First-principles data

formula  space group  system  theory  remark  result
amorphous SiO2 with 4.1×10¹⁴ OH/cm²  -  reaction [C4H12NSi]* + Mo(CO)6 → [C4H12NSi]Mo(CO)5* + CO at a full inhibitor layer of bis(dimethylamino)dimethylsilane (bound by SiMe2(NMe2)2 + H* → SiC4H12N* + C2H7N; 2.1 per nm²), less one molecule per cell,, 1.45 nm² cell, gas at 10 Pa  transition-state theory on rev-vdW-DF2//r2SCAN+rVV10  not checked against measurements; an unconfirmed saddle; one patch of a glass that a learned potential made; the reference layer relaxed to a lower form; the slab has a lower form; with estimated vibrations  log10[k(250 °C)/s⁻¹] for the adsorbed precursor state reacting -3.9
Al-terminated Al3Ta(110) slab with one Cu atom substituted for Al in its uppermost atomic plane  -  -  BEEF-vdW on rescaled rev-vdW-DF2 geometries  the same calculation in rev-vdW-DF2 missed its lab check on pure metals  substitution energy of Cu for Al relative to bulk Cu and bulk Al 0.44 eV; E_segr from a like site at 5.3 Å depth to this site (negative if exothermic) -0.10 eV
gaseous Co(CH3)Cl  -  -  ωB97X-D3(BJ)  -  dipole moment μ 2.56 D
dissociative electron ionisation of isolated Co(CO)(NO)(PF3) (products: Co(NO)(PF3), CO⁺, 2 e⁻)  -  -  r2SCAN-D4//ωB97X-D3(BJ)  not checked against measurements  thermochemical onset at 0 K 15.88 eV
Rh(111) with a terrace F density of 9.1 per nm²  -  etch step *RhF2 + *F → RhF3(g) (the Rh is an adatom, and takes F from the terrace), 0.99 nm² cell  rev-vdW-DF2//r2SCAN+rVV10  not checked against measurements; its electronic state is in doubt; r2SCAN+rVV10's magnetism here may be an artefact  surface reaction energy before product desorption 0.03 eV; energy change to the adsorbed product in its lowest-energy binding mode found -0.39 eV
H-containing amorphous SiBCN (8 at.% H, simulated as Si28B24N54C8H10)  -  reaction B-N + H2 → B-H + H-N of one molecule with one B-N bond, at one 1.44 Å bond picked for a low product, with the attacked B bonded to 2 N and 1 C, and the leaving N to 1 H and 2 B at angles of 104° and 114° to the bond  r2SCAN+rVV10  this method missed its lab check on reaction energies; the glass is a bond-switching model; this glass's gap and easiest reactions may be those of defects  overall reaction energy from the free gas molecule and guest-free glass to the product (negative if downhill) -1.55 eV
tetragonal germanium(IV) oxide  -  N on the O site, in its lowest form at each charge  DD-r2SCAN  not checked against measurements  defect relaxation volume for q = 0 2.2 Å^3
oxygen vacancy near the a-Al2O3/a-InGaZn4O7 interface  -  1.3 Å into the amorphous Al2O3 from interface 2, total charge +1, reaction: H in the O vacancy → the vacancy + H on a nearby anion  r2SCAN + harmonic transition-state theory  one path at one site in one model; the products have a lower arrangement; only H's modes are counted; no tunnelling; not checked against measurements  reverse H/D kinetic isotope effect at 125 °C 3.9; reverse H/D kinetic isotope effect at 400 °C 2.3
Mo-doped SnO2 (P42/mnm, 4.17% of Sn sites substituted, 1.1×10²¹ cm⁻³)  -  periodic array of neutral dopants, at the undoped r2SCAN lattice, no spin-orbit coupling  LAK on r2SCAN geometries  not checked against measurements  conduction electron group velocity as a fraction of the undoped band's at the filling level for one electron per dopant atom, corrected for folding by the dopant superlattice 0.95; unfolded CB spectral weight at E_F assuming 1 e⁻ per dopant 96 %; Mo character of the conduction band at the Fermi level corresponding to one electron per dopant 0.6 %; wavefunction weight of the undoped conduction band on the replaced atom, at the nominal Fermi level for one electron per impurity atom 2.3 %
amorphous InGaZnO4  -  O atom (bonded to 2 In and 2 Zn at 1.98 to 2.23 Å), defect-free, quenched sample 6  r2SCAN  such values missed their lab check; a learned potential made the glass  nuclear quadrupole coupling constant C_Q of ¹⁷O -1.83 MHz; EFG asymmetry parameter η 0.86
amorphous mixed oxide of indium, gallium and zinc in the atomic proportions 10:1:1  -  O atom (bonded to 3 In at 2.06 to 2.11 Å) (the higher in coupling of 2 such), defect-free, quenched sample 1  HSE06 on r2SCAN geometries  such values missed their lab check; a learned potential made the glass  nuclear quadrupole coupling constant C_Q of ¹⁷O 6.32 MHz
Ru  P63/mmc  step along [-12-10] (that of faces tilted towards (0001)) on the (10-11) surface, unreconstructed, terrace ending in a close pair of planes, one layer high, from the vicinal (10-12) surface with terraces 6.0 Å wide, second lowest-energy edge termination in PBEsol, whose least coordinated atom is Ru with 7 neighbours  PBEsol  -  reduction in step energy per period due to relaxation 92 meV; excess broken bonds over the flat terrace per repeat unit of the step edge (bond length ≤ 3.15 Å) 1.38; periodicity L along the step direction 2.69 Å; height difference between adjacent terraces 2.04 Å
amorphous HfO2 with 6.7×10¹⁴ OH/cm²  -  methoxo(methyl)bis(methylcyclopentadienyl)hafnium adsorbed on a full inhibitor layer of (dimethylamino)trimethylsilane (bound by SiMe3(NMe2) + H* → SiC3H9* + C2H7N; 2.5 per nm²), 1.19 nm² cell  transition-state theory on optB88-vdW//r2SCAN+rVV10  not checked against measurements; one patch of a glass that a learned potential made; with estimated vibrations  Arrhenius activation energy of molecular desorption at 250 °C 0.97 eV; log10 of the molecular desorption rate constant in s⁻¹ at 150 °C 7.1; log10 of the molecular desorption rate constant in s⁻¹ at 250 °C 9.4; log10 of the molecular desorption rate constant in s⁻¹ at 350 °C 10.9
amorphous Al2O3/amorphous SiO2 heterostructure  -  Si atom (bonded to 4 O at 1.59 to 1.64 Å; 6.0 Å into the amorphous SiO2 from the interface) in a stack  PBEsol ΔSCF on HSE06 geometries  atoms' shifts narrowly missed their lab check; one small model of the interface; the frozen core made Si's shifts 12% too large in test molecules  Si 2p CLS vs. mean BE inside a-SiO2 -0.14 eV; Si 2p binding-energy shift in the initial-state approximation, referenced to the mean line inside the amorphous SiO2 layer -0.15 eV; final-state screening component of the Si 2p XPS shift from the mean line in the bulk-like region of the amorphous SiO2 0.01 eV
SiMe3(OMe) adsorbed on bare NiAl(110)  -  coverage 1.08 per nm², intact  rev-vdW-DF2  -  shortest O_ads–Al_surf bond distance 2.12 Å
BHCl2* dissociation to BCl2* + H* at the (111) surface of iridium  -  -  optB88-vdW//rev-vdW-DF2  not checked against measurements  ΔE_rxn (species adsorbed separately) -0.62 eV